Calculated properties

At the r2SCAN meta-GGA level, PbSnSeS [Pmm2, no. 25] (+3% biaxial strain parallel to (100)) shows a volume per atom of 28.6 Å³/atom.
According to BEEF-vdW, Ge2SSeTe2 [P3m1, no. 156] has a volume per atom of 26.9 Å³/atom.